Calculated properties

Calculations on WPtSe₄ in P2/m with rev-vdW-DF2 yield a formation enthalpy of -0.20 eV per atom.

As measured, Ga2O3 (C2/m) has a formation enthalpy of -1080 kJ/mol (298 K). Calculations on beta-Ga2O3 in C2/m with PBEsol (remark: doubtful: it includes the strain energy of another functional's geometry) yield a formation enthalpy of -1.88 eV per atom.